Calculations on the reaction O-H* + Ru(PhEt)(Et-chd) → O-Ru(PhEt)(Et-chd·H)* (Ru(PhEt)(Et-chd) = (1-ethyl-1,4-cyclohexadiene)(ethylbenzene)ruthenium) on methyl-functionalized amorphous SiO2 (model of SiOCH) with 2.8 Si-CH3/nm² and 1.4 OH/nm² (cell footprint 1.45 nm²) with r2SCAN+rVV10 (remark: one patch of a glass that a learned potential made; the slab may have a lower form) yield a Bader charge of the reacting O atom at the transition state of -1.60 e, a Bader charge of the reacting H atom at the transition state of 0.07 e, a Bader charge of the reacting Ru atom at the transition state of 0.83 e and a Bader charge of the reacting C atom at the transition state of -0.07 e.
With r2SCAN+rVV10, we obtain for the reaction [C5H13O2Si]* + Ru(tmm)(CO)3 → [C5H13O2Si]Ru(tmm)(CO)2* + CO (Ru(tmm)(CO)3 = tricarbonyl(trimethylenemethane)ruthenium) at a full inhibitor layer of trimethoxy(propyl)silane (bound by Si(nPr)(OMe)3 + H* → SiC5H13O2* + CH4O; 2.5 per nm²), less one molecule per cell, on a-HfO2 slab with 6.7 surface OH per nm² (cell footprint 1.19 nm²) (remark: an unconfirmed saddle; one patch of a glass that a learned potential made) a Bader charge of the reacting O atom at the transition state of -1.41 e, a Bader charge of the reacting Ru atom at the transition state of 0.89 e and a Bader charge of the reacting C atom at the transition state of 1.11 e.
Calculations on the reaction O-[C4H12NSi]* + HfCl4 → O-HfCl3* + [C4H12NSi]Cl at a full inhibitor layer of bis(dimethylamino)dimethylsilane (bound by SiMe2(NMe2)2 + H* → SiC4H12N* + C2H7N; 1.8 per nm²) on a-Al2O3 slab with 7.2 surface OH per nm² (cell footprint 1.11 nm²) with r2SCAN+rVV10 (remark: an unconfirmed saddle; one patch of a glass that a learned potential made; the slab has a lower form) yield a Bader charge of the reacting O atom at the transition state of -1.62 e, a Bader charge of the reacting Si atom at the transition state of 2.99 e, a Bader charge of the reacting Hf atom at the transition state of 2.58 e and a Bader charge of the reacting Cl atom at the transition state of -0.75 e.